Computed values

Within DFT-HSE06, interstitial Li near the interface of amorphous HfO2 on amorphous InGaZn4O7 (1.6 Å into the amorphous InGaZn4O7 from interface 2, bonded to 4 O + 1 Zn at charge +1, Fermi level at the VBM of amorphous InGaZn4O7, against bcc Li) (remark: one site in one model; includes a wider rearrangement of the stack; a hybrid's energy for a metal is a doubtful reference; not checked against measurements) is found to have an E$_{form}$(q = +1) of -4.09 eV.
gaseous IrCp(vtms)(CO) (name: carbonyl(cyclopentadienyl)(vinyltrimethylsilane)iridium) was studied in binary-encounter-Bethe (BEB) theory on Hartree-Fock orbitals with an ωB97M-V threshold (remark: not checked against measurements), where its maximum total ionisation cross section by electron impact equals 35.1 Å² and its incident electron energy at maximum ionization cross section equals 76 eV.
Within BEEF-vdW on rev-vdW-DF2 geometries, an ordered monolayer of the carboxylic acid C3H6O2 (R-COOH → RCOO* + ½ H2, R = ethyl) on adsorbate-free Rh(111) surface (surface density 4.02 molecules per nm², 1 in each cell) (remark: not checked against measurements) is found to have an energy of reaction per attached molecule starting from the unfunctionalised substrate and the gas (negative if downhill) of -0.71 eV and a WF of the uncoated surface of 5.35 eV.
an adsorbed Cu monomer on two Cu monolayers grown pseudomorphically on Pt(111) was studied in RPBE (remark: the same calculation in r2SCAN+rVV10 missed its lab check on metal adatoms; it's partly embedded in the top layer; the added element's arrangement is assumed), where its energy of adsorption from the free atom (negative for stable adsorption) equals -2.325 eV.
A Sn atom (in C2H7O3Sn; bonded to 3 O, and to 2 O of the surface) of the adsorbed product of the step O-Sn(OMe)3* + H2O → O-Sn(OH)(OMe)2* + MeOH (earlier: Sn(OMe)4 monomer binds at O-H and loses OMe as MeOH) on amorphous InGaZnO4 with 6.9 OH per nm² (coverage 0.86 per nm²) was studied in PBEsol ΔSCF on r2SCAN+rVV10 geometries (remark: its lab check passed, but had no case like this; one small patch, and a learned potential made the glass; the surface is metastable, as it has a lower form; its calibration, in a metal, may not carry over; the product may have lower forms), where its E$_B$(Sn 3d5/2) (adsorbate-free surface E$_{vac}$ = 0, calibrated to one experimental line) equals 491.52 eV.
Within PBE0-D3(BJ)/SMD//B3LYP-D4, the aqueous scission of the silicon–oxygen bond in SiF$_3$-OSiH$_3$ (a molecular model for SiO$_2$) by H$_3$PO$_4$ in the presence of H$_3$O⁺ (associative reaction path, 1 M etchant as a preformed complex, 3 added explicit waters) (remark: this method missed its lab check; rough, as its top isn't a saddle) is found to have a maximum Gibbs energy rise from the reactants or any minimum to a later transition state at 25 °C of 57.8 kJ/mol and a common logarithm of the transition-state theory (TST) rate per bond per second with 1 molar pre-associated etchant at 25 °C of 2.7.
Within HSE06 ΔSCF on r2SCAN+rVV10 geometries, a C atom (in a molecule with no bond to the surface; bonded to 2 H and 2 C; one of 2 alike) of intact adsorbed BuOH on hydroxylated α-Al$_2$O$_3$(0001) (15.3 bridging OH/nm²) (0.73 nm⁻² coverage) is found to have an E$_B$(C 1s) (adsorbate-free surface E$_{vac}$ = 0, calibrated to one experimental line) of 289.58 eV.
A Zn atom (bonded to 4 O; 3.78 Å from the defect) (the lower in coupling of 2 such) at an O vacancy (charge +2; the missing O was bonded to 3 In; nearest metals In at 2.0 Å, In at 2.3 Å, Zn at 3.3 Å, In at 3.3 Å and In at 3.6 Å) in a-InZnO (In:Zn = 2:1) was studied in HSE06 on r2SCAN geometries (remark: such values missed their lab check; a learned potential made the glass; the structure isn't a minimum in HSE06; includes a lasting rearrangement of the glass), where its ⁶⁷Zn quadrupolar coupling constant C_Q equals -26.5 MHz.